We ran r2SCAN meta-GGA on Zr5CSb3 (space group P63/mcm) and found that its plasma frequency along the a axis is 1.9 eV and its c-axis plasma frequency is 2.8 eV.
When ScNi3Ga2 (space group P63/mmc) is calculated with r2SCAN meta-GGA, the free-carrier plasma frequency is 4.5 eV, the Fermi velocity vF (rms) is 0.46 ×10⁶ m/s, the DOS at EF summed over both spin channels is 0.48 per eV per atom, the electron–phonon coupling constant λ is 0.22, the electron–phonon transport coupling constant λtr is 0.23 and the phonon energy ħω where cumulative λtr(ω) reaches λtr/2 is 18 meV.
When the Y-Rh-Zn compound YRhZn (space group Pnma) is calculated with r2SCAN meta-GGA, the free-carrier plasma frequency is 3.9 eV, the Fermi velocity vF (rms) is 0.47 ×10⁶ m/s, the DOS at EF summed over both spin channels is 0.50 per eV per atom, the electron–phonon coupling constant λ is 0.40, the electron–phonon transport coupling constant λtr is 0.40 and the phonon energy ħω where cumulative λtr(ω) reaches λtr/2 is 13 meV.
We ran PBEsol + spin-orbit coupling on D023 hafnium trialuminide (space group I4/mmm) and found that its free-carrier plasma frequency is 4.5 eV, its Fermi velocity vF (rms) is 0.67 ×10⁶ m/s, its electron–phonon coupling-weighted log-average phonon energy ħω_log is 22 meV, its Allen–Dynes root-mean-square phonon frequency ω2 is 27 meV, its product λ⟨ω²⟩ of electron-phonon coupling strength and mean-square phonon energy is 160 meV² and its λ-weighted median phonon energy is 24 meV.
When the barium palladium platinum antimonide BaPdPtSb2 (space group I4/mmm) is calculated with r2SCAN meta-GGA, the free-carrier plasma frequency is 3.7 eV, the Fermi velocity vF (rms) is 0.61 ×10⁶ m/s, the DOS at EF summed over both spin channels is 0.36 per eV per atom, the electron–phonon coupling constant λ is 0.44, the electron–phonon transport coupling constant λtr is 0.43 and the phonon energy ħω where cumulative λtr(ω) reaches λtr/2 is 9.6 meV.
When the lanthanum osmium silicide LaOs2Si2 (space group I4/mmm) is calculated with PBEsol + spin-orbit coupling, the free-carrier plasma frequency is 4.1 eV, the Fermi velocity vF (rms) is 0.48 ×10⁶ m/s, the electron–phonon coupling-weighted log-average phonon energy ħω_log is 17 meV, the Allen–Dynes root-mean-square phonon frequency ω2 is 23 meV, the product λ⟨ω²⟩ of electron-phonon coupling strength and mean-square phonon energy is 160 meV² and the λ-weighted median phonon energy is 15 meV.
When the erbium cadmium germanide Er2CdGe2 (space group P4/mbm) is calculated with r2SCAN meta-GGA, the free-carrier plasma frequency is 3.1 eV, the Fermi velocity vF (rms) is 0.54 ×10⁶ m/s, the DOS at EF summed over both spin channels is 0.27 per eV per atom, the electron–phonon coupling constant λ is 0.28, the electron–phonon transport coupling constant λtr is 0.31 and the phonon energy ħω where cumulative λtr(ω) reaches λtr/2 is 13 meV.
We ran PBEsol + spin-orbit coupling on tungsten diphosphide (space group Cmc21) and found that its free-carrier plasma frequency is 2.3 eV, its Fermi velocity vF (rms) is 0.38 ×10⁶ m/s, its DOS at EF summed over both spin channels is 0.20 per eV per atom, its electron–phonon coupling constant λ is 0.21, its electron–phonon transport coupling constant λtr is 0.19 and its phonon energy ħω where cumulative λtr(ω) reaches λtr/2 is 31 meV.
When Heusler LiNi2Sn is calculated with PBEsol + spin-orbit coupling, the free-carrier plasma frequency is 6.4 eV, the Fermi velocity vF (rms) is 0.59 ×10⁶ m/s, the DOS at EF summed over both spin channels is 0.58 per eV per atom, the electron–phonon coupling constant λ is 0.33, the electron–phonon transport coupling constant λtr is 0.36 and the phonon energy ħω where cumulative λtr(ω) reaches λtr/2 is 9.4 meV.
We ran PBEsol + spin-orbit coupling on MgAgAu2 (space group I4/mmm) and found that its free-carrier plasma frequency is 8.1 eV, its Fermi velocity vF (rms) is 1.20 ×10⁶ m/s, its DOS at EF summed over both spin channels is 0.30 per eV per atom, its electron–phonon coupling constant λ is 0.26, its electron–phonon transport coupling constant λtr is 0.27 and its phonon energy ħω where cumulative λtr(ω) reaches λtr/2 is 8.8 meV.
We ran GGA-PBEsol on the thallium europium sulfide TlEuS2 (space group R-3m) and found that its plasma frequency per spin channel is 1.2 eV, its single-spin density of states at the Fermi energy is 0.39 per eV per atom, its electron-phonon coupling strength for carriers of either spin is 0.20 and its transport EPC parameter in each spin channel is 0.22.
We ran PBEsol + spin-orbit coupling on the scandium hafnium boride ScHfB4 (space group P6/mmm) and found that its plasma frequency along the a axis is 5.5 eV and its c-axis plasma frequency is 5.3 eV.